Ba3Te2Br (C2/m) | r²SCAN+rVV10 | worst-axis ρ_0λ 37.6 ×10⁻¹⁶ Ω m²
BiAu4Mg5 (P4/mmm) | DFT (r2SCAN) | worst-axis ρ_0λ 13.2 ×10⁻¹⁶ Ω m²
CuNi4Ca2Ge3 (P-4m2) | DFT (r2SCAN) | worst-axis ρ_0λ 18.7 ×10⁻¹⁶ Ω m²
AgPt2Mn (P4/mmm) | DFT (r2SCAN) | worst-axis ρ_0λ 18.6 ×10⁻¹⁶ Ω m²